Computed values

Formula, Case, Method, Remark, Intrinsic-atomic-orbital (IAO) charge of Ga (ground state) [e]
amorphous HfO2 on amorphous InGa3Zn2O8, Ga atom (bonded to 4 O at 1.76 to 1.89 Å; 2.8 Å from the defect's centre; 2.0 Å into the amorphous InGa3Zn2O8 from the interface) at an O vacancy with added F (charge +1; 1.1 Å into the amorphous InGa3Zn2O8 from the interface) in a stack, HSE06 hybrid DFT, one small model of the interface; includes a wider rearrangement of the stack, 1.09